First-principles data

[HSEsol] ZrTaSi in No. 139: volume = 17.7 Å³ per atom
[GGA-PBEsol] Ta₂Al in No. 139: volume = 17.0 Å³ per atom